DFT results

- the aqueous cleavage of the W-N bond of WO2(OH)-NHWO2OH (a cluster model of the oxidised surface of a nitride of W) by HF with H3O⁺, 3 further explicit waters, etchant at 1 mol/L, its parts already together, an alternative to the lowest path found, a path on which the metal first binds the new group: r2SCAN-D4/SMD//B3LYP-D4 (remark: this method missed its lab check; the metal has fewer neighbors than in many solids, so may react far more easily than its film; the metal may hold too few waters; ωB97M-V's barriers on metals are below measured ones; forms with a further bridge, which can be much lower, were left out) ΔG‡(25 °C, largest rise from reactants or any earlier minimum) 22.7 kJ mol⁻¹
- cubic Y2O3 (space group Ia-3), Ni on Y's site, on the Y site with 6 O neighbours at a mean 2.28 Å, net spin 0 μB at charge +1 and 1 μB at charge 0: DD-r2SCAN donor level (1+/0) above Ev 1.38 eV, donor level (1+/0) below Ec 5.44 eV
- surface reaction HCHO* → CH2* + O* on the (110) face of molybdenum with 1.1 preadsorbed C6H5CH3 per nm², 1.75 nm² cell: r2SCAN+rVV10//rev-vdW-DF2 (remark: the same calculation in rev-vdW-DF2 missed its lab check on clean surfaces' barriers; any barrier to entering the layer is left out) transition-state energy referenced to the vapor-phase reactant -2.24 eV
- vapor-phase ligand metathesis of SiHCl3 with BBr3 giving SiHBrCl2 and BBr2Cl: ωB97M-V//ωB97X-D3(BJ) (remark: not checked against measurements) ΔH_rxn at 298 K -4.9 kJ mol⁻¹, ΔG of reaction at 100 °C and 1 bar -11.8 kJ mol⁻¹, ΔG of reaction at 200 °C and 1 bar -13.6 kJ mol⁻¹, ΔG of reaction at 300 °C and 1 bar -15.5 kJ mol⁻¹, ΔG of reaction at 400 °C and 1 bar -17.3 kJ mol⁻¹
- Hf-site In near the a-HfO2/a-InGaZn4O7 interface, 2.6 Å into the amorphous HfO2 from interface 1, at a site bonded to 7 O: DFT-HSE06 (remark: one site in one model; includes a wider rearrangement of the stack; involves a charge at which the stack's own anions bond to each other; this method missed its lab check) effective electron correlation energy, U_eff, of the defect in charge state 0 -0.39 eV
- reaction Ir(MeCp)(chd)* + O* → Ir(cyclo[C(CH2)CHCHCHCH])(chd)* + OH* on Ir(111), chd: 1,3-cyclohexadiene: harmonic transition-state theory on rev-vdW-DF2 (remark: this method missed its lab check on barriers; an adsorbate's ring lies on the surface, and has nearly left its metal) log10 kb (s⁻¹ per site, unit coverages) at 300 °C -16.1
- crystalline silicon (Fd-3m) with 7.7×10²⁰ cm⁻³ of zinc impurities occupying 1.56% of the lattice sites, periodic array of neutral dopants, at the undoped r2SCAN lattice: DFT-r2SCAN (remark: not checked against measurements) (E_VBM − EF)_SOC − (E_VBM − EF)_noSOC for the rigid-band pristine host with the same number of holes 0.015 eV
- product complex of the gas-phase ligand exchange Ta((CH3)3CN)(N(CH3)2)3 + AlH(CH3)2 → TaH((CH3)3CN)(N(CH3)2)2 + Al(N(CH3)2)(CH3)2, singlet: PW6B95-D3(BJ)//ωB97X-D3(BJ) (remark: not checked against measurements) enthalpy minus the summed enthalpies of the isolated reactants, all at 298 K -185.4 kJ mol⁻¹
- bare Ni(111), ordered monolayer of the phosphonic acid C6H7O3P (R-PO(OH)2 → RPO3* + H2, R = phenyl), 4.81 molecules per nm², 2 per cell: rev-vdW-DF2 (remark: not checked against measurements) per-molecule reaction energy ΔEr (from the uncoated surface and gaseous reactant, ΔEr < 0 favorable) -1.12 eV, monolayer formation energy per unit area from the uncoated surface and the gas (negative if favourable) -5.4 eV/nm², work function of the unfunctionalized surface 5.36 eV
- polar Pca2₁ HfO2 containing Sc on 6.25% of cation sites together with compensating O-site vacancies on 1.56% of O sites, clamped to the polar phase's (111) plane at 0% biaxial strain, in its own lowest orientation, one quasi-random Hf30Sc2O63 cell: HSE06 on r2SCAN+rVV10 geometries (remark: not checked against measurements) ΔE relative to the polar Pca2_1 film -0.4 meV per formula unit
- O vacancy plus added NH near the interface between amorphous Al2O3 and the amorphous SiO2 beneath it, 1.2 Å into the amorphous Al2O3 from interface 1: DFT-r2SCAN (remark: one site in one model; a nearby site is lower; a lower state of another sort isn't counted; includes a wider rearrangement of the stack; a lower structure may be missing; not checked against measurements) passivation reaction energy, atom exchange with N2 and H2 molecules, negative for an exothermic reaction, with the Fermi level at mid-gap of amorphous Al2O3 -2.24 eV, ΔE for passivation by NH3 with H2 released, negative if exothermic, EF at mid-gap of a-Al2O3 -1.25 eV
- clean (0001)-oriented ruthenium surface, one impact of a neutral 25 eV H atom, incident along the normal, on a line that passes 0.77 Å from Ru at the top and 1.30 Å from Ru 2.0 Å below the top, slab at 0 K: r2SCAN molecular dynamics (remark: not checked against measurements; one trajectory, not a mean; leaves out the loss to the electrons, which may be larger) E_kin(reflected H) 23.89 eV, final-to-initial energy ratio of scattered H 95.6 %, exit angle of the scattered H from the surface normal 20 deg, H scattering angle on reflection (0 = undeflected) 160 deg
- amorphous In-Ga-Zn oxide (In:Ga:Zn = 2:3:1), O atom (bonded to 3 Ga; 3.49 Å from the defect) at an O vacancy holding one H (charge -1; as H on metal; the missing O was bonded to 1 In, 2 Ga and 1 Zn; nearest metals In at 1.6 Å, Ga at 2.0 Å, Ga at 2.1 Å, Zn at 2.7 Å and Ga at 3.5 Å): HSE06 on r2SCAN geometries (remark: such values missed their lab check; a learned potential made the glass; it may ionize in a larger cell; metals trap two of the electrons, and in HSE06 such forms are almost never as stable as charge +1) ¹⁷O quadrupole coupling C_Q (eQV_zz/h) 5.07 MHz
- non-crystalline Y2Si2O7, reaction Si-O + NH3 → Si-NH2 + H-O of one molecule with one Si-O bond, at one 1.64 Å bond picked as typical, with the attacked Si bonded to 4 O, and the leaving O to 2 Si and 1 Y at angles of 101° and 121° to the bond: r2SCAN on r2SCAN+rVV10 geometries (remark: barely checked against measurements; a learned potential made the glass; other bonds change too; probably about 0.2 eV too low, to judge by coupled cluster on molecules; the search is unsure in glasses with a metal; the highest of 2 saddles) E_act with respect to the molecule's most favorable state next to the bond 0.21 eV
- N on O's site in amorphous InGaZnO4, charge +1, as N bonded to an O, with O bonded to Ga at 1.88 Å, Ga at 1.93 Å, and N bonded to Ga at 1.93 Å, Zn at 1.95 Å, In at 2.27 Å: DFT-r2SCAN (remark: a learned potential made the glass) r(O–N) 1.501 Å, ω_max of the defect (harmonic, host fixed) 847 cm⁻¹, Bader partial charge on that oxygen -0.92 e, Bader partial charge on that nitrogen -0.89 e
- bare (111)-oriented copper surface, N atom (bonded to 2 C and Ge; N-C 1.47 to 1.48 Å, N-Ge 1.89 Å) of intact adsorbed Ge(NMe2)4, coverage 1.14 per nm²: PBEsol ΔSCF on r2SCAN+rVV10 geometries (remark: not checked against measurements; the hole is probably overscreened in this small cell) core-level N 1s binding-energy shift (relative to N bonded to 2 C and Ge in gaseous Ge(NMe2)4, after adding the adsorbate-free surface's work function) 0.48 eV
- interstitial carbon near the 4H-SiC(11-20)/SiO2 interface, 0.7 Å into the amorphous SiO2 from interface 2, bonded to 1 C + 1 O at charge +2, bonded to 1 O + 2 Si at charge -2, Fermi level at the VBM of 4H-SiC, against graphite: HISS (remark: one site in one model; not checked against measurements) defect formation energy in charge state +2 -1.03 eV
- additional O atom in a-Ta39Al14N47, in one cell, at the highest saddle of the easiest endless path, with nearby atoms Ta 2.01, Ta 2.03, Ta 2.11, Ta 2.45 Å away: DFT-r2SCAN (remark: a learned potential made the glass) AIM charge of O -1.33 e, rough estimate of the partial volume of oxygen 7.5 Å^3, largest shift in a host atom's position (one tantalum atom) 0.47 Å
- Rh(CH2CHCH2)(CO)2 adsorbed on Rh(211) precovered with 11.2 H per nm², 1.07 nm² cell: r2SCAN+rVV10//rev-vdW-DF2 (remark: the same calculation in rev-vdW-DF2 missed its lab check on clean surfaces; the slab's lower magnetic state isn't used) E_ads (negative if bound) -3.95 eV
- first TS of aqueous Si–C bond scission in the low-k OSG cluster model Si(OH)3–CH3 by the HF2⁻ anion, 6 further explicit waters, etchant at 1 mol/L, associative path; at this point: Si-F forms: B3LYP-D4/C-PCM silicon–carbon separation along the bond to the leaving group 1.856 Å, magnitude of the unstable-mode frequency 155 cm⁻¹, forming Si–F bond distance 2.335 Å, ∠(incoming group···central atom–leaving group) 84 deg
- solvated second intermediate (INT2) in H3O⁺-assisted HF cleavage of the Si-O bond of cluster Si(OH)3-OSi(OH)2F (SiO2 model) in aqueous solution, 3 further explicit waters, etchant at 1 mol/L, its parts already together, associative path; at this point: adduct: B3LYP-D4/C-PCM silicon–oxygen separation along the bond to the leaving group 1.961 Å, length of the new Si-F bond 1.657 Å, bond angle between the newly attached and departing groups 176 deg
- homogeneous gas-phase protolytic reaction between PtCl2(CO)2 and H2O2 producing Pt(OOH)Cl(CO)2 and HCl: transition-state theory with Eckart tunneling on ωB97M-V//ωB97X-D3(BJ) (remark: this method missed its lab check on rates) log10(k∞/k_coll) at 100 °C -14.9, log10(k∞/k_coll) at 200 °C -12.9, log10(k∞/k_coll) at 300 °C -11.6, log10(k∞/k_coll) at 400 °C -10.7
- N adsorbed on free-standing monolayer 1T-ZrSe2: dielectric-dependent range-separated hybrid r2SCAN thermodynamically stable charge state with the Fermi level at mid-gap 0.00 e, stable charge state, max. 1 e, most negative stable charge state 0.00 e
- alpha-Al2O3 (space group R-3c, No. 167), Pt_Al center, net spin 1 μB at charge 0 and 2 μB at charge -1: DFT-HSE06 (remark: such barriers missed their lab check, and real ones can be far lower) classical electron-capture energy barrier from the crossing of the configuration-coordinate curves, initial charge 0 0.38 eV, Marcus electron-capture barrier, q = 0 0.42 eV, Marcus-theory energy barrier to hole capture, initial charge -1 1.42 eV
- amorphous In-Ga-Zn oxide (In:Ga:Zn = 4:1:1), O atom (bonded to 3 In and 1 Ga; 3.17 Å from the defect) at an O vacancy (charge 0; the missing O was bonded to 2 In and 1 Ga; nearest metals Ga at 1.6 Å, In at 1.8 Å, In at 2.5 Å, In at 3.3 Å and In at 3.5 Å): DFT-r2SCAN (remark: such values missed their lab check; a learned potential made the glass; the sign means little, as η is near 1) ¹⁷O quadrupole coupling C_Q (eQV_zz/h) 2.09 MHz, η (EFG) 0.93
- the aqueous equilibrium [Hg(C5H7O2)(H2O)3]⁺ ⇌ [Hg(C5H7O2)(OH)] + 2 H2O + H⁺, ligand, in any protonation state: acetylacetonate: LC-ωPBE-D3(BJ)/SMD//B3LYP-D4 with no outer waters and a literature proton hydration energy (remark: the same calculation in ωB97M-V/SMD missed its lab check; the method's mean absolute error on like measurements is 4.1 log units) dissociation constant (pKa, 25 °C) -1.7
- beta-Ga2O3 (space group C2/m, No. 12), Li_Ga-F_O, charge +1, spin 1, on the Ga site with 4 O at a mean 1.84 Å and the O site with 3 Ga at a mean 1.91 Å, about Cs symmetry, nucleus: O with 2 Ga at 1.89 to 2.01 Å and 1 Li at 1.93 Å, with the most spin, mean of 2 alike: DD-PBE0 on HSE06 geometries ¹⁷O isotropic hyperfine coupling constant -31.1 MHz, electron–nuclear dipolar coupling constant T for ¹⁷O (A∥ = A_iso + 2T) -63.3 MHz, e²qQ/h for ¹⁷O -12.5 MHz, Voronoi spin population of the atom 0.829 electrons
- amorphous Si3N4 with 4.3 F and 4.3 NH per nm², surface N atom (bonded to H, N and Si; 2.6 Å below the adsorbate-free surface's top heavy atom) beside adsorbed atomic O, coverage 0.86 per nm²: PBEsol ΔSCF on r2SCAN+rVV10 geometries (remark: its lab check passed, but had no case like this; one small patch, and a learned potential made the glass; the surface is metastable, as it has a lower form; a bond of the surface opens) binding energy Eb of the nitrogen 1s level with respect to the vacuum level of the surface without adsorbates (calibrated to one measured line) 404.35 eV, binding energy offset of the nitrogen 1s photoemission peak from the substrate's own peak 1.41 eV
- elementary step SiH3Cl* → SiH3* + Cl* on the Co/Si-terminated CoSi(100) surface precovered by 0.6 iPr-dad nm⁻², 1.56 nm² cell, iPr-dad: 1,4-diisopropyl-1,4-diazabutadiene: harmonic transition-state theory on rev-vdW-DF2 (remark: this method missed its lab check on clean surfaces' barriers) log10 kb (s⁻¹ per site, unit coverages) at 300 °C 7.3, common logarithm of the reaction probability per surface collision from the gas phase at 300 °C, layer blocking not included 0.0
- GaN, F_i-Sn_Ga, charge +1, C1 symmetry: PBEsol at r2SCAN's lattice shortest F–Ga bond length at the defect 1.911 Å
- an O vacancy near the interface of amorphous HfO2 on monolayer MoS2, 3.0 Å into the amorphous HfO2 from interface 2, at a site bonded to 4 Hf, Fermi level at the VBM of monolayer MoS2, against O2 molecules: HSE06+D3(BJ) (remark: one site in one model; a nearby site is lower; a lower state of another sort isn't counted; a lower structure may be missing; not checked against measurements) defect formation energy in charge state +2 1.03 eV
- the aqueous conversion of [TaO(C7H4O3)(OH)2(H2O)]⁻ (distorted octahedral, singlet, ligand bound by 1 carboxyl O and 1 phenolic O) to [Ta(C7H4O3)(OH)4]⁻ (octahedral, singlet, ligand bound by 1 carboxyl O and 1 phenolic O), balanced by liquid water; ligand, in any protonation state: salicylate: LC-ωPBE-D3(BJ)/SMD//B3LYP-D4 with no outer waters (remark: not checked against measurements) ΔG⦵ at 25 °C -3.2 kJ mol⁻¹